Computed values

At the r2SCAN meta-GGA level, ZnGa2SiN4 (Pmn2_1) shows a density of 5.53 g/cm³, an energy above competing phases of 1 meV/atom and a cohesive energy of 4.66 eV/atom.

According to r²SCAN+rVV10, chalcopyrite InGaP2 has a density of 4.53 g/cm³, an energy above competing phases of 11 meV/atom and a cohesive energy of 3.62 eV/atom.

At the r²SCAN+D4 level, chalcostibite CuSbS2 shows a density of 5.04 g/cm³ and an energy above competing phases of 3 meV/atom. Measurements on CuSbS2 (Pnma) find a density of 5.01 g/cm³ (chalcostibite, calculated from X-ray cell).

At the DFT (PBEsol) level, HfAuIn (F-43m) shows a density of 12.48 g/cm³ and an energy above competing phases of -7 meV/atom.

According to r2SCAN meta-GGA, Ta4Ga2C3 (P-3m1) has a density of 12.42 g/cm³, an energy above competing phases of 31 meV/atom, a cohesive energy of 7.26 eV/atom and a states at Fermi level of 0.25 per eV per atom.

According to r²SCAN+rVV10, CrSiTe3 (R-3) has a density of 5.51 g/cm³, an energy above competing phases of -51 meV/atom and a cohesive energy of 3.54 eV/atom. In experiments on it, the density is 5.621 g/cm³ (hexagonal, calculated from X-ray cell).

At the r2SCAN meta-GGA level, Pd2PtS (Cmcm) shows a density of 11.42 g/cm³, an energy above competing phases of 40 meV/atom, a cohesive energy of 4.45 eV/atom and a states at Fermi level of 0.34 per eV per atom.

According to r2SCAN meta-GGA, Y7Cr8O24 (Cm) has a density of 5.54 g/cm³, an energy above competing phases of 36 meV/atom and a cohesive energy of 6.24 eV/atom.

At the r2SCAN meta-GGA level, GeSi2O6 (C2) shows a density of 3.21 g/cm³, an energy above competing phases of 25 meV/atom and a cohesive energy of 5.96 eV/atom.

At the DFT (PBEsol) level, Sr4PtO6 (R-3c) shows a density of 6.66 g/cm³ and an energy above competing phases of -82 meV/atom.

At the r2SCAN meta-GGA level, Sc2Hf7N10 (P-1) shows a density of 10.78 g/cm³, an energy above competing phases of 1 meV/atom, a cohesive energy of 7.32 eV/atom and a states at Fermi level of 0.18 per eV per atom.

According to r²SCANh, ZnAl31As31Po (Cm) has a density of 3.87 g/cm³ and an energy above competing phases of 17 meV/atom.

At the r2SCAN meta-GGA level, Hf2ZrPbB5 (Cmcm) shows a density of 10.13 g/cm³, an energy above competing phases of 64 meV/atom, a cohesive energy of 6.67 eV/atom and a states at Fermi level of 0.23 per eV per atom.

At the r2SCAN meta-GGA level, La47MgNi15O (Cm) shows a density of 6.40 g/cm³, an energy above competing phases of 29 meV/atom, a cohesive energy of 4.28 eV/atom and a states at Fermi level of 1.00 per eV per atom.

At the r2SCAN meta-GGA level, Fe3Co7 (Cmmm) shows a density of 8.57 g/cm³, an energy above competing phases of 9 meV/atom, a cohesive energy of 4.83 eV/atom and a states at Fermi level of 0.67 per eV per atom.

According to r²SCAN+U+rVV10, Ba3Ti2O6(O2) (C2/m) has a density of 5.63 g/cm³.

According to r²SCAN+rVV10, CsPb (I4_1/acd) has a density of 6.03 g/cm³, an energy above competing phases of -136 meV/atom and a cohesive energy of 2.34 eV/atom.

At the r²SCAN+rVV10 level, MgF2 (I4_1/amd) shows a density of 2.91 g/cm³, an energy above competing phases of 49 meV/atom and a cohesive energy of 5.02 eV/atom. As measured, MgF2 (P42/mnm) has a cohesive energy of 4.91 eV per atom (heats of formation). As measured, MgF2 (sellaite, P42/mnm) has a density of 3.15 g/cm³ (given as specific gravity).

According to r²SCAN+U+rVV10, Cu15O16 (P-1) has a density of 6.18 g/cm³, an energy above competing phases of 40 meV/atom and a states at Fermi level of 0.07 per eV per atom.

According to r²SCAN+U+rVV10, Cu5TaO6 (C2/m) has a density of 7.00 g/cm³ and an energy above competing phases of 54 meV/atom.

According to r2SCAN meta-GGA, Hf4N5 (C2/m) has a density of 11.35 g/cm³, a cohesive energy of 7.39 eV/atom and a states at Fermi level of 0.178 per eV per atom.

At the r2SCAN meta-GGA level, KCaSbO4 (Pbcn) shows a density of 4.26 g/cm³ and a cohesive energy of 4.61 eV/atom.

According to r²SCAN+rVV10, Ca3HfP2Se2 (R-3m) has a density of 4.68 g/cm³, an energy above competing phases of 42 meV/atom and a cohesive energy of 5.09 eV/atom.

According to DFT (PBEsol), Cu2MgSiSe4 (I-42m) has a density of 4.77 g/cm³ and an energy above competing phases of 23 meV/atom. In experiments on Cu2MgSiSe4 (orthorhombic, Pmn21), the density is 4.676 g/cm³ (single crystal, calculated from X-ray cell).

At the r²SCAN+rVV10 level, K2CdO2 (Pbcn) shows a density of 3.96 g/cm³, an energy above competing phases of -20 meV/atom and a cohesive energy of 3.10 eV/atom.

According to r2SCAN meta-GGA, tetragonal Mo5Si3 (I4/mcm) has a density of 8.23 g/cm³, an energy above competing phases of -28 meV/atom, a cohesive energy of 5.67 eV/atom and a states at Fermi level of 0.50 per eV per atom. In the lab, Mo5Si3 (I4/mcm) shows a density of 8.14 g/cm³ (X-ray).

According to r2SCAN meta-GGA, Ac5Ni2Pd2In (Cmcm) has a density of 9.06 g/cm³, a cohesive energy of 4.22 eV/atom and a states at Fermi level of 0.697 per eV per atom.

According to r2SCAN meta-GGA, Sr3Ca(O2)4 (I4/mcm) has a density of 4.36 g/cm³, an energy above competing phases of 11 meV/atom and a cohesive energy of 4.59 eV/atom.

According to r2SCAN meta-GGA, Nb9O21(AsO4) (I-4) has a density of 4.59 g/cm³, an energy above competing phases of -12 meV/atom and a cohesive energy of 6.51 eV/atom.

According to r2SCAN meta-GGA, V2O5 (Ama2) has a density of 3.32 g/cm³, an energy above competing phases of 12 meV/atom and a cohesive energy of 5.83 eV/atom. When V2O5 (Pmmn) is measured, the density is 3.357 g/cm³. When V2O5 (orthorhombic, Pmmn) is measured, the cohesive energy is 3802 kJ/mol (atomization energy at 0 K).

At the r2SCAN meta-GGA level, Zr9Ta3Pd32Al14 (R3m) shows a density of 9.27 g/cm³, an energy above competing phases of 44 meV/atom, a cohesive energy of 5.22 eV/atom and a states at Fermi level of 0.42 per eV per atom.

At the r²SCAN+rVV10 level, CdPdIn2Te4 (I-42m) shows a density of 6.01 g/cm³, a cohesive energy of 2.99 eV/atom and a states at Fermi level of 0.018 per eV per atom.